Simulation summary

| Crystal | Symmetry | Theory | Remark | Result |
|---|---|---|---|---|
| tetragonal Ga2InN4Y | I-4, no. 82 | DFT (PBEsol) | - | lowest optical phonon at the zone centre (negative if imaginary) 148.9 cm⁻¹; mean electronic relative permittivity 7.031; long-wavelength refractive index (mean over directions) 2.652 |
| hexagonal Al3C3La | P63/mmc, no. 194 | PET-MAD-S 1.6 (machine-learned potential) | without LO-TO splitting | top optical phonon 772 cm⁻¹ |